According to DFT-PBE, KCuCl3 (space group Pm-3m) (on the lattice of KCdCl3) has a magnetic moment of 0.00 μB per atom.

At the PBE+D3(BJ) level, trigonal MoVS4 (space group P-3m1) shows a magnetic moment of 0.13 μB per atom.

At the revTPSS level, CaFeOS (space group Cmc21) shows a magnetic moment of 0.00 μB per atom.

At the rev-vdW-DF2 level, CaCu5-type LaCo5 (space group P6/mmm) shows a magnetic moment of 1.11 μB per atom. Experiment gives it a saturation moment per atom of 1.18 μB (CaCu5 type).